First-principles data

Within transition-state theory on HSE06-D3(BJ)//r²SCAN+rVV10, the reaction O-H* + PCl3 → O-PCl2* + HCl on non-crystalline SiO$_2$ with 4.1 surface OH groups per square nanometer (lateral cell area 1.45 nm², under 10 Pa of gas) (remark: not checked against measurements; one patch of a glass that a learned potential made; the slab has a lower form) is found to have an E$_A$ (Arrhenius) for volatile product desorption at 250 °C of 0.28 eV and a log10(k$_{des}$/s⁻¹) of the gaseous product at 250 °C of 12.5. Within transition-state theory on r²SCAN+rVV10, the reaction C4H10O3P* + H* → BuPO3H2 at a full inhibitor layer of butylphosphonic acid (bound by BuPO3H2 + OH* → PC4H10O3* + H2O; 3.3 per nm²) on amorphous HfO2 with 6.7 OH per nm² (1.19 nm² cell) (remark: this method missed its lab check on layers' densities and losses; one patch of a glass that a learned potential made; other bonds change too; with estimated vibrations) is found to have an E$_A$ (Arrhenius) for volatile product desorption at 250 °C of 3.13 eV, a log10 A (s⁻¹) for desorption of the gaseous product at 250 °C of 21.0 and a log10(k$_{des}$/s⁻¹) of the gaseous product at 250 °C of -9.2. Within transition-state theory on ωB97M-V//r²SCAN+rVV10, the reaction N-H* + HfCl4 → N-HfCl3* + HCl on NH$_2$/NH-terminated amorphous Si$_3$N$_4$ (4.3 NH$_2$/nm², 4.3 NH/nm²) (lateral cell area 1.16 nm², under 10 Pa of gas) (remark: not checked against measurements; its edge-sharing tetrahedra may be unusually reactive; one patch of a glass that a learned potential made; the slab has a lower form) is found to have an E$_A$ (Arrhenius) for volatile product desorption at 250 °C of 0.32 eV and a log10(k$_{des}$/s⁻¹) of the gaseous product at 250 °C of 12.7.